(101)-oriented alpha-cristobalite SiO2 with 4.9 Q3 Si-OH surface sites per nm², band of the bend of OH bonded to Si (mixed with the Si-O stretch of OH bonded to Si; 3 modes per cell) at the reacting site after the step O-H* + MoCl5 → O-MoCl4* + HCl, in-plane cell area of 1.6 nm² | r²SCAN+rVV10 (remark: the product may have lower forms) | contribution of the assigned motion to the band 57 %
twin boundary in TaN (WC-type, twin plane (42-61)) | r²SCAN + Landauer transport (remark: this method missed its lab check on pure metals' clean boundaries; sensitive to the cell, as the crystal has few channels) | resistance-area product 133 fΩ m² | average probability of electron reflection 82.1 % | Landauer–Büttiker conductance per unit area 0.006190 ×10¹⁵ S/m²
interstitial O near the interface of amorphous Al2O3 on amorphous SiO2, 0.1 Å into the amorphous SiO2 from interface 2, bonded to 1 Al + 1 O at charge +1, bonded to 3 Al at charge -2 | DFT-HSE06 (remark: one site in one model; this method missed its lab check) | E(0/-2) − E_V, with E_V of amorphous Al2O3 1.58 eV | E_CBM(a-Al2O3) − ε(0/-2) 3.85 eV | E(0/-2) − E_V, with E_V of amorphous SiO2 2.07 eV | E_CBM(a-SiO2) − ε(0/-2) 5.41 eV
corundum (Al2O3), C_O-V_O, M_tot = 0 μ_B at q = 0, M_tot = 1 μ_B at q = -1 | DD-r²SCAN (remark: a lower electronic state was found; such values missed their lab check) | PL FWHM (0 K, electron capture, initial charge 0) 0.73 eV | photoluminescence linewidth at 0 K for recombination of a valence-band hole with the defect in charge state -1 0.70 eV
amorphous In-Ga-Zn oxide (In:Ga:Zn = 1:2:1), O atom (bonded to 3 Ga; to 2 Ga and 1 Zn without the defect; 1.64 Å from the defect) at an O vacancy with one H 3.9 Å away (charge -1; as H on metal; the missing O was bonded to 2 Ga and 1 Zn; the metals nearest to the vacant site are Ga at 1.3 Å, Ga at 2.1 Å, In at 2.1 Å, Ga at 3.3 Å and Ga at 3.4 Å) | LAK on r²SCAN geometries (remark: such values missed their lab check; a learned potential made the glass; metals trap two of the electrons, and in HSE06 such forms are almost never as stable as charge +1) | ¹⁷O NMR quadrupolar coupling parameter C_Q 5.80 MHz
pristine platinum (111) substrate, C atom (in C2H5Zn; bonded to 2 H, C and Zn) of the adsorbed product of the step ZnEt2 → ZnEt* + Et*, surface concentration Γ = 0.94 nm⁻² | r²SCAN ΔSCF on r²SCAN+rVV10 geometries (remark: its lab check passed, but had no case like this; the program warned about the relaxation's electronic state; the product may have lower forms) | BE(C 1s) relative to the Fermi edge with single-line experimental calibration 282.68 eV
V_O–F complex near the Si(001)/Si4O5N2 interface, distance from interface 1 into the amorphous Si4O5N2: 0.6 Å | DFT-r2SCAN (remark: one site in one model; the same calculation in HSE06 missed its lab check) | E(+1/0) − E_V, with E_V of Si 0.18 eV | E(0/-1) − E_V, with E_V of Si 0.32 eV
wurtzite GaN (space group P6_3mc), Sc_Ga-N_i, charge 0, C1 but nearly Cs symmetry, local vibrational mode: the highest of 3, mainly a stretch of N-N | RPBE at r²SCAN's lattice | vibrational frequency in the harmonic approximation 1265 cm-1
short-circuited TiN(111)/Al0.67Sc0.33N(0001)/TiN(111) capacitor with a wurtzite film and Ti-terminated electrodes, 8 cation planes thick, ordered alloy with zigzag chains of the rarer cation, rock-salt TiN strained to fit the film, abrupt single-domain model, with Hf in place of all the outermost cations at its top interface, at the top electrode | PBEsol with a finer k-mesh on r²SCAN+rVV10 geometries (remark: the same calculation in r2SCAN+rVV10 missed its lab check; the electrode is strained by up to 5.6%; includes any change in the interface's bonding) | switching-induced shift of the electron injection barrier (P away from minus toward the electrode) -0.13 eV
a-In–Ga–Zn–O with cation ratio In:Ga:Zn = 1:4:1, 13 O atoms (those within 4 Å of the defect) at an O vacancy (charge +2; the missing O was bonded to 1 In, 1 Ga and 1 Zn; nearest metals Ga at 2.0 Å, Zn at 2.3 Å, In at 2.8 Å, Ga at 3.1 Å and Zn at 3.1 Å) | DFT-r2SCAN (remark: not checked against measurements; a learned potential made the glass; includes a lasting rearrangement of the glass; without the cell's charged background, about 0.2 eV higher per unit of positive charge) | initial-state ⟨E_B(defect) − E_B(no defect)⟩ for the O 1s level of the same atoms 0.14 eV
gaseous YI2(OH), name: hydroxodiiodoyttrium | binary-encounter-Bethe (BEB) theory on G0W0 levels//ωB97X-D3(BJ) (remark: not checked against measurements) | Maxwellian-averaged ionization rate coefficient at an electron temperature of 2 eV 1.1e-15 m³/s | Maxwellian-averaged ionization rate coefficient at an electron temperature of 3 eV 7.4e-15 m³/s | Maxwellian-averaged ionization rate coefficient at an electron temperature of 5 eV 3.9e-14 m³/s | Maxwellian-averaged ionization rate coefficient at an electron temperature of 10 eV 1.6e-13 m³/s
InP (F-43m) with Hg on 1.56% of the In sites (3.1×10²⁰ cm⁻³), periodic array of neutral dopants, at the undoped r2SCAN+rVV10 lattice, no spin-orbit coupling | TASK on r²SCAN geometries (remark: not checked against measurements) | E_F depth below E_V (undoped host in the RBA, same hole density p) 0.116 eV | rigid-band DOS at E_F of the host at the same p-type carrier concentration 4e+21 per eV per cm³
amorphous ternary oxide containing gallium and zinc in a mole ratio of 2 to 1, O atom (bonded to 2 Ga and 1 Zn; 3.32 Å from the defect) at interstitial H (charge +1; as a hydroxyl; nearest metals Ga at 2.5 Å, Zn at 2.6 Å, Ga at 3.2 Å, Zn at 3.3 Å and Ga at 3.3 Å) | DFT-r2SCAN (remark: not checked against measurements; a learned potential made the glass; includes a lasting rearrangement of the glass; without the cell's charged background, about 0.2 eV higher per unit of positive charge; with the core hole its sign may differ) | initial-state O 1s core-level shift (CLS) from the mean O binding energy in the defect-free film 0.39 eV | initial-state ΔBE(O 1s) vs. the same atom without the defect 0.10 eV
ZrB2 (space group P6/mmm), vacancy-mediated migration of chromium, substitutional on the Zr site, paired with V_Zr | optB86b-vdW on r²SCAN geometries | m_Cr at the TS 0.9 μ_B
Hf(NEtMe)4 adsorbed on bare Al(111), associative (non-dissociative) adsorption at 0.69 nm⁻² | r²SCAN+rVV10 (remark: this method missed its lab check) | E_slab+ads − E_slab − E_ads,free -1.52 eV
amorphous In-Ga oxide (In:Ga = 1:5), Ga atom (bonded to 4 O at 1.82 to 1.96 Å), defect-free, quenched sample 6 | LAK on r²SCAN geometries (remark: such values missed their lab check; a learned potential made the glass) | ⁷¹Ga C_Q -19.3 MHz
second transition state in the aqueous cleavage of the Si-C bond of Si(OH)2F-CH2SiH3 (a cluster model of SiC or SiCO) by NH2O⁻, 3 further explicit waters, etchant at 1 mol/L, associative path; at this point: Si-O forms | ωB97M-V/SMD//B3LYP-D4 | Wiberg bond order (WBO) of the silicon–carbon bond to the leaving group 0.67 | net atomic charge of the silicon centre from intrinsic atomic orbitals 1.77 e | leaving-carbon IAO charge -1.11 e | Wiberg bond order (WBO) of the forming silicon–oxygen bond 0.24
pristine Rh(111) slab, band of the antisymmetric N-H stretch of NH2 bonded to two Rh (2 modes per cell) at the reacting site after the step N2H4 → NH2* + NH2* (N2H4 dissociates at its N-N bond), in-plane cell area of 1.0 nm² | r²SCAN+rVV10 (remark: not checked against measurements; the product may have lower forms) | out-of-plane IR intensity per cell 0.0 km/mol
an extra W atom in amorphous SiOₓ with x = 1.5, charge +1, mean over cells | PBEsol on r²SCAN geometries (remark: not checked against measurements; the glass is a bond-switching model) | migration barrier over 10 Å from the lowest-energy site 2.95 eV
Ta2C (space group P-3m1), vacancy-mediated migration of lanthanum, Ta-substitutional, in a pair with V_Ta, rich limits at Δμ_i = 0 or zero vacancy formation energy, whichever is reached first, without other compounds | DFT-r2SCAN (remark: this method missed its lab check; diffusion in real samples may be far faster) | Q with thermal equilibrium vacancies (Ta-rich limit) 7.52 eV | Q with thermal equilibrium vacancies (C-rich limit) 6.42 eV
amorphous ternary oxide containing indium and zinc in a mole ratio of 1 to 5, Zn atom (bonded to 3 O; to 4 O without the defect; 1.80 Å from the defect) at an O vacancy (charge 0; the missing O was bonded to 4 Zn; nearest metals Zn at 1.7 Å, Zn at 1.8 Å, Zn at 1.9 Å, Zn at 2.1 Å and Zn at 3.2 Å) | HSE06 on r²SCAN geometries (remark: such values missed their lab check; a learned potential made the glass; it may ionize in a larger cell) | C_Q(⁶⁷Zn) -8.8 MHz
pristine iridium (111) substrate, Mg atom (in C5H5Mg; bonded to 5 C, and to 3 Ir of the surface) of reacted MgCp2 (split into C5H5Mg (on Ir) and C5H5 (on Ir)), surface concentration Γ = 0.98 nm⁻² | PBEsol ΔSCF on r²SCAN+rVV10 geometries (remark: not checked against measurements; other products may be lower) | core-level Mg 2p3/2 binding-energy shift (relative to Mg bonded to 10 C in gaseous MgCp2, after adding the adsorbate-free surface's work function) -1.41 eV
one Rh atom replacing an Ni atom in the topmost plane of the spin-polarized, ferromagnetic Ni(100) surface | RPBE on rescaled rev-vdW-DF2 geometries (remark: the same calculation in rev-vdW-DF2 missed its lab check on pure metals) | substitution energy of Rh for Ni relative to solid Rh and ferromagnetic bulk Ni 0.03 eV | segregation energy relative to the equivalent site 5.2 Å below the surface (negative if this site is favored) -0.05 eV
reaction Pt(CH3)3(Cp)* → Pt(CH3)2(Cp)* + CH3* on Si-terminated PtSi(011) (axes b < a < c) precovered with 2.5 H per nm², in-plane cell area 1.58 nm² | RPBE//rev-vdW-DF2 (remark: only an estimate, as no saddle converged; the reactant is unbound in this method, so this means little) | activation energy (E_a) relative to the adsorbed reactant state 0.63 eV
H in place of one Al atom 2.2 Å below the Al/Rh-terminated RhAl(110) surface, H sits at the side of the vacancy, whose formation is included | BEEF-vdW on rescaled rev-vdW-DF2 geometries (remark: the same calculation in rev-vdW-DF2 missed its lab check on pure metals) | E_sub(H_Al), references ½ H2 gas and solid Al 2.92 eV | segregation energy relative to the equivalent site 4.3 Å below the surface (negative if this site is favored) -0.01 eV
amorphous Al2O3/amorphous InGaZn4O7 heterostructure, O vacancy with added N (charge +4; spin moment 1 μB; 1.7 Å into the amorphous InGaZn4O7 from the interface; nearest its centre are N at 0.0 Å, O at 1.3 Å and O at 1.3 Å) in a stack | PBEsol on HSE06 geometries (remark: atoms' shifts narrowly missed their lab check; one small model of the interface; includes a wider rearrangement of the stack; atoms move off their sites) | defect-induced chemical shift of the oxygen 1s binding energy (initial state, one atom, lower-valued of 2 environments at 3.5 Å from the defect centre) -0.47 eV | initial-state O 1s BE shift due to the defect for the atom with the higher of 2 distinct values 3.5 Å from its center 0.88 eV | initial-state O 1s binding energy shift due to the defect, for a single atom 3.6 Å from the defect centre 0.66 eV | initial-state Zn 2p binding energy shift due to the defect, for a single atom 3.7 Å from the defect centre 1.05 eV
gaseous Ba2(C9H19N4)4 (C9H19N4 has SMILES CC(=CC(C)=NN(C)C)[N-]N(C)C), from the crystalline phase in P-1 with Z_prim = 1 | rev-vdW-DF2 | net dipole moment 0.00 D | harmonic wavenumber of the lowest-frequency vibrational mode 15 cm-1 | average Ba–N bond length 2.900 angstrom | average Ba–C bond length 3.127 angstrom | mean Ba–Ba distance across the bridging ligands 4.118 angstrom
the aqueous cleavage of the Si-Ge bond of SiH3-GeH3 (a cluster model of SiGe) by F⁻ with NH4⁺, 3 further explicit waters, etchant at 1 mol/L, its parts already together, associative path | ωB97M-V/SMD//B3LYP-D4 (remark: this method missed its lab check; no saddle was found, so a constrained structure stands in for it) | Gibbs free energy of TS2 (Si–Ge bond cleavage) relative to the separated reactants at 25 °C 63.1 kJ mol⁻¹ | ΔG(isolated reactants → TS3) at 25 °C with the Si-O bond forming in TS3 66.3 kJ mol⁻¹
O vacancy near the interface of an amorphous SiO2 layer on a MoS2 monolayer, a-SiO2, distance to interface 2: 3.2 Å, site coordination: 2 Si, E_F = E_VBM(ML MoS2), reference: O2 molecule | HISS (remark: one site in one model; not converged with the cell's size; not checked against measurements) | defect formation energy E_f for q = +2 7.06 eV
clean Ge(100)-p(2×2) buckled-dimer surface after addition of 0.8 O atoms per nm², recoil ejection of GeO from the surface, kick along the outward normal to the group GeO as a whole with ligands that it shared with its neighbours, which has 2 Ge-Ge and 1 O-Ge bonds to the surface and whose Ge lies 0.07 Å below the highest atom, 1.28 nm² cell at 0 K | DFT-r2SCAN (remark: Bader's method divides the host's own bonds unreliably) | initial Bader charge of the Ge recoil atom 0.64 e | average QTAIM charge of the Ge atoms directly bonded to it before the impulse 0.18 e
elementary step Si3H8* → SiH3SiHSiH3* + H* on CoSi(100) (Co/Si termination, Cl precoverage 8.5 nm⁻²), in-plane cell area 1.17 nm² | r²SCAN+rVV10//rev-vdW-DF2 (remark: the same calculation in rev-vdW-DF2 missed its lab check on clean surfaces' barriers; the surface itself rearranges; the layer rearranges into a higher form than its reference, and a lower one may exist; the barrier may be too low, as DFT didn't follow the whole path; the slab's lower magnetic state isn't used; it binds differently on the clean surface; the clean surface's value is doubtful) | change in transition-state energy from the clean surface, with both energies relative to the gas 4.58 eV
F-terminated Si(110) (one F per surface Si atom), etch step (*Si)SiF3 + H2O(g) → *SiH + SiF3(OH)(g) (H2O breaking the last Si-Si back bond; once the site has reacted with 2 F2), simulation cell of 1.25 nm² | r²SCAN+rVV10 (remark: this method missed its lab check on barriers; may include the relief of strain in an etched pit) | reverse activation barrier with respect to the adsorbed final state 3.18 eV